Q: What does HSE06 ΔSCF on r²SCAN+rVV10 geometries give for an O atom (in Cl2HHfO; bonded to H and Hf, and to Zr of the surface) of the adsorbed product of the step O-HfCl3* + H2O → O-HfCl2(OH)* + HCl (earlier: HfCl4 binds at O-H and loses Cl as HCl) on (001)-oriented monoclinic ZrO2 after surface hydroxylation (7.5 × 10¹⁴ OH/cm² in bridging sites) (coverage 0.93 per nm²) (remark: not checked against measurements; the product may have lower forms)?
A: The ΔBE(O 1s) vs. gas-phase H2O (reference O bonded to 2 H) is -2.85 eV.

Q: What does r²SCAN ΔSCF on HSE06 geometries give for an O atom (bonded to 1 H at 1.00 Å and 3 In at 2.23 to 2.33 Å; bonded to the added H; 5.8 Å into the amorphous In3GaZn2O8 from the interface) at an O vacancy with added 2 H (charge +4; 6.8 Å into the amorphous In3GaZn2O8 from the interface) in a stack of a-Al2O3 on a-In3GaZn2O8 (remark: atoms' shifts narrowly missed their lab check; one small model of the interface; includes a wider rearrangement of the stack; an unsure alignment; the passivant doesn't stay bonded at the defect; the defect has rebonded away from its first site)?
A: The O 1s core-level shift relative to the same atom in the defect-free structure is 1.73 eV.

Q: What does HSE06 ΔSCF on r²SCAN+rVV10 geometries give for an O atom (bonded to C and Hf; one of 2 alike) of intact adsorbed Hf(OtBu)4 on hydroxylated monoclinic HfO2(-111) surface (2.3 terminal OH/nm², 2.3 bridging OH/nm²) (coverage 0.57 per nm²) (remark: not checked against measurements)?
A: The core-level O 1s binding-energy shift (relative to O bonded to C and Hf in gaseous Hf(OtBu)4) is -0.79 eV.

Q: What does r²SCAN ΔSCF on HSE06 geometries give for an O atom (bonded to 1 Si at 1.58 Å and 1 Hf at 2.06 Å with an angle of 99°; 6.6 Å from the defect's centre; 0.6 Å into the amorphous SiO2 from the interface) at an O vacancy with added H (charge +1; 0.4 Å into the orthorhombic Hf0.5Zr0.5O2 from the interface) in a stack of amorphous SiO2 with an orthorhombic Hf0.5Zr0.5O2(100) overlayer (remark: atoms' shifts narrowly missed their lab check; one small model of the interface; the alloy is an ordered stand-in; includes a wider rearrangement of the stack; includes this model's interface dipole)?
A: The ΔEB(O 1s) relative to the mean defect-free o-Hf0.5Zr0.5O2 line is -0.02 eV.

Q: What does r²SCAN ΔSCF on HSE06 geometries give for an O atom (bonded to 1 Si at 1.69 Å and 3 Hf at 2.31 to 2.53 Å; 4.6 Å from the defect's centre; 1.1 Å into the amorphous HfO2 from the SiO2/HfO2 interface nearest the channel's upper face) at an O vacancy (charge +2; 0.1 Å into the amorphous SiO2 from the SiO2/HfO2 interface nearest the channel's upper face) in a stack of film of HfO2 on SiO2-covered Si(001) (remark: atoms' shifts narrowly missed their lab check; one small model of the interface; includes a wider rearrangement of the stack; a final state kept from drawing electrons into an empty level; includes this model's interface dipole)?
A: The ΔEB(O 1s) relative to the average inside the defect-free amorphous SiO2 on the upper channel surface is 0.01 eV.

Task: estimate the HSE06 ΔSCF on r²SCAN geometries result for an O atom (of a hydroxyl; neighbours Ga at 1.95 Å (which has 4 O), Zn at 2.23 Å (5 O), In at 2.42 Å (5 O); H at 0.984 Å; 0.98 Å from the defect) at an O vacancy holding two H (charge +2; as one H on metal and a hydroxyl; the missing O was bonded to 1 In, 1 Ga and 1 Zn; nearest metals Ga at 2.0 Å, In at 2.2 Å, Zn at 2.2 Å, Ga at 3.2 Å and Ga at 3.8 Å) in In-Ga-Zn oxide (amorphous, 1:4:1 metal atomic ratio) (remark: a learned potential made the glass; without the cell's charged background, about 0.2 eV higher per unit of positive charge).
Answer: O 1s binding energy relative to the average for oxygen in the defect-free film 1.48 eV

Q: What does HSE06 ΔSCF on r²SCAN geometries give for an O atom (neighbours Ga at 1.94 Å (which has 5 O), Ga at 2.09 Å (6 O), In at 2.22 Å (5 O), In at 2.24 Å (6 O)) in non-crystalline In-Ga oxide of metal composition In:Ga = 1:1 (defect-free, quenched sample 5) (remark: not checked against measurements; a learned potential made the glass)?
A: The O 1s binding energy relative to the average for oxygen in the defect-free film is 0.34 eV.

Task: estimate the HSE06 ΔSCF on r²SCAN+rVV10 geometries result for an O atom (in a molecule with no bond to the surface; bonded to C and Si; one of 3 alike) of intact adsorbed (3-aminopropyl)triethoxysilane on amorphous SiO2 with 4.1 Si-CH3 per nm² (coverage 0.69 per nm²) (remark: not checked against measurements; one small patch, and a learned potential made the glass).
Answer: core-level O 1s binding-energy shift (relative to O bonded to C and Si in gaseous APTES) -0.37 eV

Task: estimate the r²SCAN ΔSCF on HSE06 geometries result for an O atom (bonded to 2 Al at 1.77 to 1.79 Å and 1 In at 2.01 Å; bonded to the added In; 0.7 Å into the amorphous Al2O3 from the interface) at In on Al's site (charge 0; 1.4 Å into the amorphous Al2O3 from the interface) in a stack of a-Al2O3 on a-InGaZnO4 (remark: atoms' shifts narrowly missed their lab check; one small model of the interface; includes a wider rearrangement of the stack; atoms move off their sites).
Answer: oxygen 1s binding energy minus its average over the interior of the amorphous Al2O3 lacking the defect 0.04 eV

Q: What does PBEsol ΔSCF on r²SCAN geometries give for an O atom (bonded to 1 Hf at 2.05 Å and 2 W at 2.07 to 2.14 Å; 0.1 Å from the defect's centre; 1.4 Å outside the electrode's outer plane that the polarization points away from) at an O vacancy (1.4 Å outside the electrode's outer plane that the polarization points away from) in a stack of orthorhombic Hf0.5Zr0.5O2 between W(001) electrodes with 6.0 more O per nm² (remark: atoms' shifts narrowly missed their lab check; one small model of the interface; the stack has a lower, rebuilt form; atoms move off their sites; the defect has rebonded away from its first site)?
A: The O 1s core-level shift relative to the same atom in the defect-free structure is 0.49 eV, the ΔEB^initial(O 1s) vs. the same atom without the defect is 0.48 eV and the final-state (screening) contribution to the O 1s binding energy shift relative to the same atom in the defect-free structure is 0.01 eV.

Task: estimate the r²SCAN ΔSCF result for an O atom (neighbours Zn at 1.93 Å (which has 4 O), In at 2.03 Å (4 O), Zn at 2.05 Å (5 O), Zn at 2.08 Å (4 O); 2.42 Å from the defect) at an O vacancy (charge +2; the missing O was bonded to 2 In and 2 Zn; nearest metals In at 2.4 Å, In at 2.7 Å, Zn at 2.7 Å, Zn at 2.7 Å and Zn at 2.7 Å) in non-crystalline In-Zn oxide of metal composition In:Zn = 1:1 (remark: not checked against measurements; a learned potential made the glass; without the cell's charged background, about 0.2 eV higher per unit of positive charge).
Answer: O 1s binding energy relative to the average for oxygen in the defect-free film 0.70 eV

Q: What does PBEsol ΔSCF on r²SCAN+rVV10 geometries give for an O atom (in C2H8NOSn; bonded to H and Sn) of the adsorbed product of the step (O)2Sn(NMe2)2* + H2O → (O)2Sn(NMe2)(OH)* + HNMe2 (earlier: Sn(NMe2)4 binds at O-H and loses NMe2 as HNMe2, then the grafted group loses NMe2 as HNMe2 to another O-H) on hydroxylated rutile SnO2(110) (OH_t 4.7 nm⁻², OH_br 4.7 nm⁻²) (coverage 0.78 per nm²) (remark: not checked against measurements; one NMe2 had taken a further hydrogen beforehand, which the equation doesn't show; the product may have lower forms)?
A: The ΔBE(O 1s) vs. gas-phase H2O (reference O bonded to 2 H) is -2.94 eV.

Task: estimate the r²SCAN ΔSCF result for an O atom (of a hydroxyl; neighbours Ga at 1.85 Å (which has 4 O), Zn at 2.20 Å (4 O), In at 2.22 Å (5 O); H at 1.015 Å; 1.01 Å from the defect) at interstitial H (charge +1; as a hydroxyl; nearest metals Ga at 2.5 Å, In at 2.7 Å, Zn at 2.7 Å, Zn at 2.7 Å and Zn at 2.9 Å) in In-Ga-Zn oxide (amorphous, 1:1:2 metal atomic ratio) (remark: a learned potential made the glass; without the cell's charged background, about 0.2 eV higher per unit of positive charge).
Answer: O 1s binding energy relative to the average for oxygen in the defect-free film 1.49 eV

Task: estimate the PBEsol ΔSCF on r²SCAN geometries result for an O atom (bonded to 1 H at 0.98 Å, 1 Ti at 2.18 Å and 2 Zr at 2.32 to 2.50 Å; bonded to the added H; 2.0 Å into the amorphous ZrO2 from the electrode's outer plane) at interstitial H (2.0 Å into the amorphous ZrO2 from the electrode's outer plane) in a stack of TiN(001)/a-ZrO2/TiN(001) (+5.2 O/nm²) (remark: atoms' shifts narrowly missed their lab check; one small model of the interface).
Answer: O 1s core-level shift relative to the same atom in the defect-free structure 1.67 eV, ΔEB^initial(O 1s) vs. the same atom without the defect 0.69 eV and final-state (screening) contribution to the O 1s binding energy shift relative to the same atom in the defect-free structure 0.98 eV

Task: estimate the HSE06 ΔSCF on r²SCAN geometries result for a defect pair of an O-site vacancy and substitutional P on the Si site in zircon-type HfSiO4 (charge -3, atom: O with 1 P at 1.71 Å and 2 Hf at 2.14 to 2.31 Å, 1.5 Å from the defect) (remark: such values missed their lab check).
Answer: O 1s BE shift vs. pristine crystal -1.49 eV

Task: estimate the HSE06 ΔSCF on r²SCAN+rVV10 geometries result for an O atom (bonded to O, and to As of the surface) of intact adsorbed O3 on clean (110)-oriented In0.5Ga0.5As surface (coverage 0.69 per nm²) (remark: not checked against measurements; the alloy is an ordered stand-in; at best metastable, as a reacted form is lower; less sure, as electrons probably drifted into a level that the hole pulls down).
Answer: O 1s binding energy minus that of O bonded to O in gaseous O3 -5.08 eV

Task: estimate the r²SCAN ΔSCF result for an O atom (neighbours Ga at 1.81 Å (which has 4 O), Ga at 1.83 Å (4 O), Zn at 2.08 Å (5 O); 2.68 Å from the defect) at an O vacancy (charge 0; the missing O was bonded to 3 Ga; nearest metals Ga at 1.6 Å, Ga at 1.7 Å, Ga at 2.3 Å, Ga at 3.2 Å and Ga at 3.3 Å) in non-crystalline Ga-Zn oxide of metal composition Ga:Zn = 5:1 (remark: not checked against measurements; a learned potential made the glass; includes a lasting rearrangement of the glass).
Answer: O 1s binding energy relative to the average for oxygen in the defect-free film -0.26 eV

Q: What does PBEsol ΔSCF on r²SCAN geometries give for a defect pair of substitutional O on the S site and substitutional Nb on the Mo site in 2H-MoS2 (2H polytype, at the measured lattice, charge -1, atom: O with 2 Mo at 2.07 Å and 1 Nb at 2.08 Å, part of the defect) (remark: such values missed their lab check)?
A: The O 1s BE shift referenced to the oxygen-on-sulfur defect with charge 0 is -0.58 eV.

Q: What does r²SCAN ΔSCF on HSE06 geometries give for an O atom (bonded to 2 Si at 1.63 to 1.64 Å with an angle of 125°; 2.5 Å from the defect's centre; 1.1 Å into the amorphous SiO2 from the interface) at interstitial H (charge +1; 1.4 Å into the Si0.75Ge0.25 from the interface) in a stack of SiO2 on Si0.75Ge0.25(110) strained to Si (remark: atoms' shifts narrowly missed their lab check; one small model of the interface)?
A: The O 1s core-level shift relative to the same atom in the defect-free structure is 0.67 eV.

Task: estimate the r²SCAN ΔSCF result for a defect pair of an O-site vacancy and substitutional Li on the Ga site in beta-Ga2O3 (charge 0, on the O site with 3 Ga at 1.84 to 1.94 Å and the Ga site with 4 O at 1.84 to 1.87 Å, atom: O with 2 Ga at 1.78 to 1.85 Å and 1 Li at 1.79 Å, 1.8 Å from the defect) (remark: such values missed their lab check).
Answer: O 1s core-level shift relative to the same site in the perfect crystal -1.30 eV, O 1s XPS chemical shift vs. the mean of all oxygen sites in the defect-free crystal -1.18 eV, initial-state contribution to the O 1s core-level shift relative to the same site in the perfect crystal -1.37 eV and final-state term of the O 1s CLS (referenced to the equivalent site in the defect-free bulk) 0.07 eV

Task: estimate the r²SCAN ΔSCF result for an O atom (of a hydroxyl; neighbours Ga at 1.89 Å (which has 5 O), In at 2.27 Å (5 O); H at 0.973 Å; 0.97 Å from the defect) at interstitial H (charge -1; as a hydroxyl; nearest metals Ga at 2.4 Å, Ga at 2.5 Å, In at 2.6 Å, In at 2.7 Å and Zn at 3.2 Å) in In-Ga-Zn oxide (amorphous, 3:1:2 metal atomic ratio) (remark: a learned potential made the glass; it may ionize in a larger cell; metals trap two of the electrons, and in HSE06 such forms are almost never as stable as charge +1; without the cell's charged background, about 0.2 eV higher per unit of positive charge).
Answer: O 1s binding energy relative to the average for oxygen in the defect-free film 1.46 eV

Task: estimate the r²SCAN ΔSCF on HSE06+D3(BJ) geometries result for an O atom (bonded to 3 Hf at 2.07 to 2.19 Å; 4.1 Å from the defect's centre; 3.0 Å into the amorphous HfO2 from the interface) at an O vacancy (charge +2; 1.5 Å into the amorphous HfO2 from the interface) in a stack of a-HfO2/1L-WSe2 heterostructure (remark: atoms' shifts narrowly missed their lab check; one small model of the interface; includes a wider rearrangement of the stack).
Answer: oxygen 1s binding energy minus its average over the interior of the amorphous HfO2 lacking the defect 0.16 eV

Q: What does HSE06 ΔSCF give for an O atom (bonded to 2 Si at 1.62 to 1.64 Å with an angle of 146°; 4.3 Å from the defect's centre; 0.5 Å into the amorphous SiO2 from the interface) at a Si vacancy with added 2 H (charge -1; spin moment 1 μB; 3.4 Å into the Si from the interface) in a stack of atomistic model 3 of SiO2 on the (001) surface of silicon (remark: atoms' shifts narrowly missed their lab check; one small model of the interface; the mean of any spin-split line)?
A: The oxygen 1s binding energy minus its average over the interior of the amorphous SiO2 lacking the defect is -1.19 eV.

Task: estimate the RPBE ΔSCF on r²SCAN+rVV10 geometries result for an O atom (bonded to 3 Ir of the surface) of the adsorbed product of the step OMe* → O* + CH3* (earlier: OMe is adsorbed alone) on clean (111) surface of iridium (coverage 0.98 per nm²) (remark: not checked against measurements; the product may have lower forms).
Answer: core-level O 1s binding-energy shift (relative to O bonded to H and C in gaseous MeOH, after adding the adsorbate-free surface's work function) -3.47 eV